First-principles data

| crystal | case | functional | remark | energy change on desorption of the etch product [eV] |
|---|---|---|---|---|
| fluorinated bixbyite In2O3(111) with 3.4 F/nm² | reaction In(NH2)2* + F* → In vacancy + InF(NH2)2(g) at a top In atom (originally bonded to 3 O and 3 F), 1.78 nm² slab cell | r2SCAN+rVV10 | not checked against measurements | 6.07 |